- cobalt aluminum silicide Co$_{2}$AlSi, slab model of the (110) surface, roughly 8 angstroms thick, using the ordered phase's crystallographic axes, outermost aluminum atoms replaced by gallium: GAM (remark: doubtful) WF 4.7 eV
- BaCa$_{2}$Sn intermetallic (Cmcm, No. 63): HSE03+SOC calculated band-gap energy 0.0 eV
- Hf$_{2}$Cr$_{3}$Mn intermetallic (R-3m, No. 166), Ta$_{Hf}$, 1 out of 8: WC (remark: doubtful: it includes the strain energy of another functional's geometry) substitution energy 0.1 eV
- In$_{4}$P$_{3}$As, slab model of the (11-20) surface, t$_{film}$ ≈ 10 Å, surface ∥ parent {110}_cubic, outermost As → N: BEEF-vdW ionization energy 5.3 eV
- lanthanum gallium telluride La$_{2}$GaTe (R-3m, No. 166): DFT-PBEsol average volume per atom 31 A^3/atom
- Zr2S3Se, Cl substituting for S (site 1 of 3) in a sheet, 1 in 18: hybrid DFT (HSE06) (remark: doubtful: it includes the strain energy of another functional's geometry) substitution energy -0.1 eV
- barium platinum phosphide BaPt$_{2}$P$_{2}$ (I4/mmm, No. 139): DFT (r2SCAN) density of states within about 0.4 eV of the Fermi energy 0.414 states/eV per atom
- hafnium titanium vanadium selenide HfTi$_{2}$VSe$_{8}$ (P2/m, No. 10), two-dimensional structure, 1-layer slab: HSE06+D3(BJ) density of states within about 0.2 eV of the Fermi energy 0.123 states/eV per atom, spin polarization near E$_{F}$ 41.88 %, highest spin magnetic moment among all atomic sites 1.464 μB